C7H6N4O (P-1)
functional: r²SCAN+D3(BJ)
remark: doubtful
electron effective mass: 5.41 m_e

tetragonal YCrRh₆ intermetallic (#123)
functional: r2SCAN
density of electronic states g(E) within roughly 0.2 eV on either side of the Fermi level: 0.809 states/eV per atom

GeSc4Se7 (P-3m1), +0.75% uniaxial strain along [11-20]
functional: M08-HX
theoretical direct gap Eg,dir: 4.040 eV

orthorhombic ordered Sc₂P₀.₅As₀.₅Bi (#74), C2/m atomic arrangement with 62% mixed pairs
functional: PET-MAD-S 1.6 (machine-learned potential)
mean atomic volume: 23 Å³/atom

tetragonal In₂ScPd₃ intermetallic (#123)
functional: BEEF-vdW
mean atomic volume: 19 Å³/atom

trigonal PbCd₂S₃ (lead cadmium sulfide) (#156)
functional: r2SCAN
E_form: -0.7 eV atom⁻¹

diyttrium carbide electride, +1.8% shear, axes [0001] and [112̄0]
functional: revTPSS
theoretical electronic band gap: 0.0 eV
experiment: unstrained Y2C (R-3m): band gap 0 eV (metallic, no gap)

tetragonal Ba₃AlO₄F (#140)
functional: vdW-DF2
theoretical direct gap Eg,dir: 4.138 eV